Simulation summary

At the r2SCAN level, an In atom (bonded to 6 O; to 5 O without the defect; 2.80 Å from the defect) at interstitial H (charge +1; as a hydroxyl; nearest metals Zn at 2.2 Å, Ga at 2.4 Å, In at 2.5 Å, In at 2.8 Å and In at 2.9 Å) in amorphous mixed oxide of indium, gallium and zinc in the atomic proportions 5:1:3 (remark: such values missed their lab check, which had only other elements; a learned potential made the glass; the sign means little, as η is near 1) shows a quadrupole coupling C_Q of ¹¹⁵In of -330 MHz and a field-gradient asymmetry η of 1. According to r2SCAN+rVV10, MoO2Cl2 adsorbed at the bare (-111) face of monoclinic HfO2 (coverage 0.76 per nm², intact) has a net Bader charge on the adsorbate of -0.32 e and a vacuum level shift on adsorption of 0.70 eV. At the DLPNO-CCSD(T)/CBS//B3LYP-D4 plus ωB97M-V/SMD solvation level, the breaking of the Si–C bond in Si(OH)3-CH2SiH3 (model cluster for SiC or SiCO) by aqueous HF (no further explicit waters, etchant at 1 mol/L, an alternative to the lowest path found, direct path with no adduct) (remark: this method missed its lab check) shows a Gibbs energy barrier at 25 °C (largest rise from the reactants or any minimum reached first) of 172.7 kJ/mol. According to r2SCAN+rVV10//rev-vdW-DF2, the decomposition of surface-bound CCHCHCHCC to surface-bound CCCHCHCC and hydrogen adatom on Mo(111) (remark: the same calculation in rev-vdW-DF2 missed its lab check) has an activation barrier from the adsorbed reactant of 0.61 eV. According to r2SCAN, a Zn atom (bonded to 5 O; 3.38 Å from the defect) at interstitial H (charge -1; as a hydroxyl; nearest metals Ga at 2.4 Å, Ga at 2.5 Å, Zn at 2.5 Å, Ga at 2.7 Å and Ga at 2.9 Å) in amorphous Ga-Zn oxide (Ga:Zn = 1:1) (remark: such values missed their lab check; a learned potential made the glass; metals trap two of the electrons, and in HSE06 such forms are almost never as stable as charge +1; includes a lasting rearrangement of the glass) has a quadrupole coupling C_Q of ⁶⁷Zn of -12.3 MHz and a field-gradient asymmetry η of 0.53. According to RPBE, H2Se adsorbed on Ru(0001), with a quarter layer of O in hcp hollows (2×2) (coverage 0.99 per nm², reacted: split into SeH (on Ru) and H (on Ru), 1 Se-H bond opened) (remark: not checked against measurements; other products may be lower) has a reactive adsorption energy from the gas (negative if exothermic) of -1.16 eV. According to r2SCAN+rVV10, Ga on Sn's site in α-SnO in P4/nmm has a Bader charge of the Ga atom (defect charge -1) of 0.79 e. At the ωB97M-V//ωB97X-D3(BJ) level, the gas-phase unimolecular decomposition of the TaH2F2 cation to TaHF2 + H⁺ (remark: not checked against measurements; a ground state's spin is unsure) shows a dissociation energy at 0 K of 8.46 eV. According to ωB97X-D3(BJ), the precursor complex for gas-phase conversion of SiCl3(CH2CH2CH3) and HOSiH2OSiH2OH into SiCl2(CH2CH2CH3)(OSiH2OSiH2OH) and HCl (singlet; second reactant: a molecular model of a pair of neighbouring silanols; surface modeled: silica) has a Si-Cl distance (bond that the reaction breaks) of 2.05 Å, a Si-Cl Mayer bond order (bond that the reaction breaks) of 1.15, a H-O distance (bond that the reaction breaks) of 0.96 Å, a H-O Mayer bond order (bond that the reaction breaks) of 0.91, a Si-O distance (bond that the reaction forms) of 4.29 Å and a Si-O Mayer bond order (bond that the reaction forms) of 0.00. According to ωB97M-V//r2SCAN+rVV10, the etch step (*Si)3SiCl + H2O(g) + H2O(g) → (*Si)3Si(OH) + HCl(g) + H2O(g) (H2O replacing Cl, with a second H2O as the proton's relay) on Si(111), with one Cl on each top Si atom (1.15 nm² cell) (remark: r2SCAN+rVV10 missed its lab check on barriers) has an activation barrier (from the adsorbed state) of 0.86 eV, a transition-state energy (relative to the separated reactants) of 0.41 eV, a reverse barrier (from the adsorbed products) of 0.87 eV and an overall barrier (largest rise from any state to a later one, desorption included) of 0.99 eV. At the optB88-vdW//rev-vdW-DF2 level, Si2H6 adsorbed on Ru/Si-terminated CsCl-type RuSi(110) (remark: the same calculation in rev-vdW-DF2 missed its lab check on binding energies; an adsorbate has partly split) shows a harmonic free energy of adsorption at 10 Pa (200 °C) of -1.22 eV, a harmonic free energy of adsorption at 10 Pa (300 °C) of -0.94 eV and a harmonic free energy of adsorption at 10 Pa (400 °C) of -0.67 eV. At the HSE06 level, an O vacancy with added 2 H near the interface of amorphous HfO2 on amorphous InGaZnO4 (6.3 Å into the amorphous InGaZnO4 from interface 1) (remark: one site in one model; includes a wider rearrangement of the stack; the passivant doesn't stay bonded at the defect; not checked against measurements) shows a binding energy (positive if bound) relative to 2 separate atoms of interstitial H 5.8 Å into the amorphous InGaZnO4 (Fermi level at the CBM of amorphous InGaZnO4) of -0.91 eV. At the LDA level, tetragonal (P42/nmc) Hf0.5Zr0.5O2 (clamped to the polar phase's (111) plane at -1% biaxial strain, in its own lowest orientation, one quasi-random Hf16Zr16O64 cell) (remark: not checked against measurements) shows a shortest edge of the pseudocubic cell of 5.003 Å, a middle edge of the pseudocubic cell of 5.005 Å and a longest edge of the pseudocubic cell of 5.111 Å. At the RPBE level, an As_2O≡Ga• centre near the interface of Al2O3 on Ga-terminated GaAs(001) (0.5 Å into the GaAs from interface 2, the lower cation-terminated (001) face of GaAs against Al2O3, total charge 0, reaction: Ga• + H2 → Ga-H + H) (remark: one path at one site in one model; the released atom ends up bonded, not free; not checked against measurements) shows a forward barrier of 0.71 eV, a reverse barrier of 0.31 eV and a reaction energy (final less initial state) of 0.40 eV. According to HISS, an N vacancy near the interface of a Si3N4 layer on the polar faces of GaN (3.9 Å into the GaN from interface 1, the Ga face, (0001), of GaN against Si3N4, total charge +1, reaction: the N vacancy + H2 → 2 H on its cations) (remark: one path at one site in one model; not checked against measurements) has a forward barrier of 0.19 eV, a reverse barrier of 2.44 eV and a reaction energy (final less initial state) of -2.24 eV. According to r2SCAN+rVV10//rev-vdW-DF2, OH on (131)-oriented C54 TiSi2 with a mixed Si/Ti terminating layer (crystal axes chosen so that a < b < c) (remark: the same calculation in rev-vdW-DF2 missed its lab check) has a formation energy (against H2O(g) and H2(g)) of -1.55 eV. At the PBEsol ΔSCF on r2SCAN+rVV10 geometries level, a surface Si atom (bonded to 3 Co and 3 Si, and to F of the adsorbate; 0.1 Å above the adsorbate-free surface's top heavy atom) beside reacted hexafluorobutadiene (split into C4F5 (on Co and Si) and F (on Si)) on bare CoSi2(111), ending in a Si-Co-Si trilayer (coverage 0.91 per nm²) (remark: its lab check passed, but had no case like this; other products may be lower) shows a core-level Si 2p3/2 binding energy (from the Fermi level, calibrated to one measured line) of 99.96 eV and a core-level Si 2p3/2 binding-energy shift (relative to the substrate's own line) of 0.38 eV. At the harmonic transition-state theory on optB88-vdW//rev-vdW-DF2 level, the reaction TaCl5* + AlI2* → TaCl4* + AlClI2* on Al-terminated Al3Ta(110) (remark: the same calculation in rev-vdW-DF2 missed its lab check on barriers; the program warned about an electronic state) shows a log10 of the backward rate constant in s⁻¹ (300 °C, per site at unit coverages) of -0.1. At the HSE06-D3(BJ)//r2SCAN+rVV10 level, the reaction [C4H10O3P]* + Mo(PhEt)2 → [C4H10O3P]Mo(PhEt)* + PhEt (Mo(PhEt)2 = bis(ethylbenzene)molybdenum) at a full inhibitor layer of butylphosphonic acid (bound by BuPO3H2 + OH* → PC4H10O3* + H2O; 5.4 per nm²), less one molecule per cell, on amorphous Al2O3 with 7.2 OH/nm² (1.11 nm² cell) (remark: not checked against measurements; one patch of a glass that a learned potential made; the reference layer relaxed to a lower form; the separated products may be too high; the slab has a lower form) shows a reaction energy (from the separated reactants to the separated products) of 2.09 eV. According to LAK on r2SCAN geometries, a Zn atom (bonded to 4 O; to 5 O without the defect; 2.25 Å from the defect) at an O vacancy (charge 0; the missing O was bonded to 1 In, 1 Ga and 2 Zn; nearest metals In at 1.5 Å, Zn at 2.2 Å, Zn at 2.3 Å, Ga at 2.7 Å and Zn at 3.5 Å) in amorphous mixed oxide of indium, gallium and zinc in the atomic proportions 1:1:2 (remark: such values missed their lab check; a learned potential made the glass) has a quadrupole coupling C_Q of ⁶⁷Zn of -21.9 MHz. According to transition-state theory on r2SCAN+rVV10, acetylacetone (enol) adsorbed on NH2/NH3-terminated AlN(0001), with NH2 on 3/4 and NH3 on 1/4 of the topmost Al atoms (1.00 nm² cell) (remark: not checked against measurements; the polar slab has an unscreened field) has a Arrhenius activation energy of molecular desorption (250 °C) of 0.52 eV, a log10 of the prefactor of molecular desorption in s⁻¹ (250 °C) of 16.8, a log10 of the rate constant of molecular desorption in s⁻¹ (150 °C) of 10.7, a log10 of the rate constant of molecular desorption in s⁻¹ (250 °C) of 11.9 and a log10 of the rate constant of molecular desorption in s⁻¹ (350 °C) of 12.6. According to HSE06, a near-interface V_O at the 4H-SiC(0001)/Al2O3 interface (0.8 Å into the amorphous Al2O3 from interface 1, the Si face, (0001), of 4H-SiC against Al2O3, at a site bonded to 1 Al + 1 Si) (remark: one site in one model; includes a wider rearrangement of the stack; a lower structure may be missing; this method missed its lab check) has a transition level above valence band of 4H-SiC (+2/0) of 1.13 eV, a transition level below conduction band of 4H-SiC (+2/0) of 2.01 eV, a transition level above valence band of amorphous Al2O3 (+2/0) of 2.82 eV and a transition level below conduction band of amorphous Al2O3 (+2/0) of 2.62 eV. At the HSE06-D3(BJ)//r2SCAN+rVV10 level, the reaction Ga(acac)2* + Hacac(g) → Ga(acac)3* + H* (on O) at a top Ga atom (originally bonded to 3 O) on bare (010) surface of β-Ga2O3 (1.37 nm² cell) (remark: not checked against measurements; a state may be metastable; crowded by its periodic images; the surface is metastable, as it has a lower form) shows a reaction energy of the ligand's uptake of -2.11 eV. At the ωB97X-D3(BJ) level, the gas-phase complex formed between HfCl4 and B(OH)(OSiH3)2 before they react to yield Hf(OB(OSiH3)2)Cl3 and HCl (singlet; second reactant: a molecular model of boron's hydroxyl; surface modeled: silica) shows a Hf-Cl distance (bond that the reaction breaks) of 2.36 Å, a Hf-Cl Mayer bond order (bond that the reaction breaks) of 1.03, a H-O distance (bond that the reaction breaks) of 0.97 Å, a H-O Mayer bond order (bond that the reaction breaks) of 0.86, a Hf-O distance (bond that the reaction forms) of 2.32 Å and a Hf-O Mayer bond order (bond that the reaction forms) of 0.30.